| formula | space group | functional | result |
|---|---|---|---|
| BiBO3 | Pna21 | DFT-HSE06 | theoretical E$_{g}$^dir 4.76 eV |
| GdNiPtZn$_{3}$ | No. 160 | r²SCAN+rVV10 | maximum magnetic moment on an individual atom 7.07 Bohr magnetons; spontaneous magnetization 0.00 T; unsigned degree of spin polarisation at E$_{F}$ 0.0 %; energy advantage of parallel spin alignment over the best alternative arrangement -6.4 meV per magnetic atom |
| cubic caesium manganese fluoride | No. 221 | DFT-HSE06 | band gap narrowing due to parallel spin alignment (HSE06) 1.42 eV; HSE06 energy gap of the FM spin configuration 4.66 eV |
| YbBrF | P4/nmm | DFT-r2SCAN | magnetization M 0.00 μB per atom |
| spinel Lu$_{2}$MgSe$_{4}$ | - | r²SCAN+rVV10 | formation enthalpy -1.92 eV atom⁻¹ |
| Ti$_{2}$V$_{2}$O$_{9}$ | No. 87 | DFT-r2SCAN | magnetization M 0.00 μB per atom |
| V$_{3}$IrN | No. 167 | DFT-r2SCAN | formation enthalpy -0.83 eV atom⁻¹ |
| Li$_{3}$Cr$_{3}$SiO$_{8}$ | No. 10 | PBEsol+DMFT at 600 K, paramagnetic | maximum DMFT instantaneous local moment √⟨m_z²⟩ 3.06 Bohr magnetons; largest PM-state long-lived site magnetic moment along one axis calculated with DMFT 2.9 Bohr magnetons; E$_{g}$ (DMFT, paramagnetic) 2.8 eV |